Simulation summary

C on Si's site near the interface of SiO2 on the polar faces of 4H-SiC (model 3), 5.1 Å into the amorphous SiO2 from interface 1, the Si face, (0001), of 4H-SiC against SiO2, at a site bonded to 4 O by TASK (remark: one site in one model; includes a wider rearrangement of the stack; its depth differs with its charge; the same calculation in HSE06 missed its lab check) -> E(-1/-2) − EV in terms of the 4H-SiC valence band edge 2.87 eV
interstitial C defect in the near-interface region of an Al₂O₃/4H-SiC(0001) stack, amorphous Al₂O₃ on 4H-SiC(0001) (Si face), interface no. 1, 1.1 Å from the interface into the Al₂O₃, coordinated by 1 Al + 2 O at q = +2 and by 3 Al + 1 O at q = -2 by HISS (remark: one site in one model; a metastable level in HSE06; includes a wider rearrangement of the stack; the defect moves or rebonds away from this site; not converged with the cell's size; its depth differs with its charge; the same calculation in HSE06 missed its lab check) -> E(-1/-2) − EV in terms of the 4H-SiC valence band edge 2.07 eV